Simulation summary

Q: What does r²SCAN+rVV10 give for a neutral Sb atom on N's site in clean AlN(000-1)-(2×2) surface with Al adatoms (surface cell area 1.00 nm²)?
A: The q_Bader(Sb), fifth atomic layer is -2.16 e.